formula & space group & system & method & remark & result & lab value \\
\hline
MgNiPtZn & F-43m, cubic & - & DFT-r2SCAN & doubtful: a missing or small moment may come from starting with too little spin, or none & formation enthalpy -0.47 eV atom⁻¹ & - \\
KNa2BiO4 & I-42m & - & DFT-PBEsol & without LO-TO splitting & top zone-centre optical mode 605 cm-1 & - \\
Ga$_4$Se$_3$S$_5$ & P1, triclinic & ε$_{biax}$ = -2.4% in the (001) plane & DFT-r2SCAN & - & longest Ga–neighbour distance in the first coordination sphere 2.461 angstrom & - \\
SnPS3 & R-3 & -2% uniaxial strain along [11-20] & DD-r2SCANH & - & calculated band gap 2.29 eV & - \\
Cs3RbSe2 & P-4m2 & at 0.5 GPa & DFT-r2SCAN & without LO-TO splitting & top zone-centre optical mode 111 cm-1 & - \\
K$_2$HOCl & P2$_1$/m, monoclinic & - & DFT-HSE06 & - & calculated band gap 5.51 eV & - \\
β-gallium mononitride & - & shear strain of +4.5% between the [110] and [001] directions & DFT-PBEsol & - & static dielectric constant 10.6 & unstrained GaN (zincblende, F-43m): static permittivity = 9.3 \\
Ga$_2$Al$_2$PAs$_3$ & Fmm2, orthorhombic & ε$_{biax}$ = +0.75% in the (001) plane & DFT-PBEsol & - & E$_{strain}$ 0.888 meV/atom; average of the two in-plane principal stresses (tension taken as positive) 0.851 GPa & - \\
LuOF & R-3m & - & DFT-HSE06 & - & maximum zone-centre phonon frequency ω$_{max}$ of the modelled cell 585.2 cm-1 & - \\
monoclinic In2TeSSe & Cc & - & DFT-r2SCAN & doubtful: two programs disagree under PBEsol & calculated density 4.393 g/cm3 & - \\
Li$_2$LaAlO$_4$ & I-42m, tetragonal & ε$_{biax}$ = +1.6% in the (110) plane & MACE-MPA-0 (machine-learned potential) & - & volume 11.8 Å3/atom & - \\
SrPdH$_6$ & R-3m, rhombohedral & ε_[0001] = -0.75%, uniaxial & DFT-PBEsol & - & lowest optical-branch frequency at the BZ center (negative for an imaginary mode) 92.67 cm-1; average ε$_∞$ 6.001; orientationally averaged refractive index in the long-wavelength limit 2.450; birefringence Δn (n$_e$ − n$_o$) 0.092 & - \\